Computed values

| compound | case | theory | remark | shortest B–H bond [Å] | largest bond length d(B–H) [Å] | d_B-B [Å] | length of the shortest bond from boron to surface tantalum [Å] | d_max(B–Ta_surf) [Å] | vertical offset Δz from the highest non-H atom of the pre-adsorption surface [Å] |
|---|---|---|---|---|---|---|---|---|---|
| clean Ta(110) | B atom (in B2H4; bonded to 2 H and B, and to 3 Ta of the surface; one of 2 alike) of reacted B2H6 (split into 2 × BH2 (on Ta) and 2 × H (on Ta)), adsorption density 0.81 nm⁻² | r2SCAN+rVV10 | other products may be lower | 1.20 | 1.33 | 1.88 | 2.28 | 2.47 | 1.6 |